First-principles data

formula	space group	case	theory	remark	result
CaMgSn	P4/nmm	Ge substituting for Sn, 1 in 8	HSE	-	calculated gap between filled and empty levels 0.180 eV
Fe$_5$VTi$_4$	P4/mmm, no. 123	-	PET-OMat-S (machine-learned potential)	without LO-TO splitting	highest zone-center phonon 357 cm-1
ZrMoO5	C2/c	-	HSE	doubtful: it relaxed to a cell whose proportions differ from the given one's by over 8%	calculated widest gap near the Fermi level 3.641 eV; calculated gap between filled and empty levels 3.641 eV
Cu$_3$Ni$_3$Co$_{11}$Fe	P3, no. 143	two widely spaced dopants	r²SCAN	-	density of states within about 0.4 eV of the Fermi level 0.764 states/eV per atom; spin polarisation near the Fermi level -64.42 %; net spin moment of the cell 48.42 μB; largest spin moment on one atom 2.869 μB; interaction energy of the pair (negative for attraction) -0.039 eV
RuCo6Cu5	Pm	-	BEEF-vdW	-	density of states within about 0.4 eV of the Fermi level 0.981 states/eV per atom; spin polarisation near the Fermi level -53.91 %; largest spin moment on one atom 1.711 μB
Al$_6$Co$_5$Fe	Cmmm, no. 65	neutral boron interstitial (B$_{i}$), supercell size: 36 atoms	HSE	-	density of states within about 0.4 eV of the Fermi level 0.133 states/eV per atom
Cu$_3$AuBa$_2$As$_4$	C222, no. 21	phosphorus-for-arsenic substitution (P$_{As}$) (site 1 of 3), site fraction 1/12	GAM	doubtful: it includes the strain energy of another functional's geometry	substitution energy 0.3 eV
Ge$_6$TeS$_5$	Cm, no. 8	-	PBE0	doubtful	calculated band gap 1.0 eV
GaFe$_6$Mn	P$\bar{6}$m2, no. 187	neutral iron monovacancy (V$_{Fe}$) (site 1 of 2), pure-element reservoirs, 24-atom supercell	MACE-MPA-0 (machine-learned potential)	-	formation energy 1.4 eV
Rb2H2SeO2Cl4	Cmc21	neutral Li interstitial, 44-atom cell	DD-RSH-CAM	doubtful	calculated widest gap near the Fermi level 4.025 eV
ScSCl	Pmmn, no. 59	gallium-for-scandium substitution (Ga$_{Sc}$), site fraction 1/8	MACE-MPA-0+D3(BJ) (machine-learned potential)	-	substitution energy 4.0 eV
pseudobrookite-type TiAl$_2$O$_5$	-	calcium-for-titanium substitution (Ca$_{Ti}$), site fraction 1/6	DD-RSH-CAM	-	calculated widest gap near the Fermi level 6.059 eV; calculated gap between filled and empty levels 6.059 eV
TiV2	I4/mmm	(110) surface, 10.7 Å film	HSE	-	calculated band gap 0.0 eV
HgCu$_2$SiS$_3$Se(010) surface	Cm, no. 8	3.9 Å slab	HSE	-	calculated smallest direct gap 2.548 eV
Cu$_5$Pt$_2$Ge(100) surface	Pbam, no. 55	13.1 Å slab	HSEsol	-	work function 4.7 eV
V$_3$WTa$_2$C$_6$	P$\bar{1}$, no. 2	titanium-for-vanadium substitution (Ti$_{V}$) (site 2 of 2), site fraction 1/6	GGA-PBEsol	-	substitution energy -1.2 eV
CuIr$_2$Nb	-	thin film exposing the (100) face, film thickness ca. 8 Å, Miller indices {110} referred to the underlying tetragonal lattice	vdW-DF3-opt1	-	density of states within about 0.2 eV of the Fermi level 0.875 states/eV per atom
AlZn$_2$Y$_2$	-	thin film exposing the (100) face, ≈10-Å-thick layer with the outermost Y substituted by La, indices in the ordered crystal's lattice basis	GGA-PBEsol	-	work function 2.7 eV
RuTi$_2$Sr$_3$O$_9$	P$\bar{3}$m1, no. 164	-	optB88-vdW	-	density of states within about 0.4 eV of the Fermi level 0.226 states/eV per atom; spin polarisation near the Fermi level -34.43 %; largest spin moment on one atom 1.271 μB
Sr$_3$As$_2$	P$\bar{3}$m1, no. 164	-	r²SCAN	doubtful: it relaxed to a cell whose proportions differ from the given one's by over 8%	hole mass (harmonic mean over directions) 0.458 m_e; shear modulus (Hill average) 11.94 GPa; Young's modulus (Hill average) 30.88 GPa; elastic constant C11 66.43 GPa; elastic constant C12 31.11 GPa
Ga$_6$Te$_3$SeS$_2$	Cm, no. 8	two-dimensional (2D) nanosheet, 1-layer	r2SCAN+rVV10+SOC	doubtful	electron affinity 3.5 eV
CaPd4Sn2	I4/mcm	Cd substituting for Pd, 1 in 16	r²SCAN	-	lattice constant a 8.071 Å; lattice constant c 8.555 Å; mean distance from the doped site to its 11 nearest neighbours 2.952 Å; change in volume per atom 1.605 %
half-Heusler ZrNiGe	F-43m	(110) surface, 8.2 Å film	HSE	-	electron affinity 3.5 eV
ZnPtRuCu$_2$	C2, no. 5	-	r²SCAN	-	mean distance from Cu to its 12 nearest neighbours 2.647 Å; mean distance from Ru to its 12 nearest neighbours 2.654 Å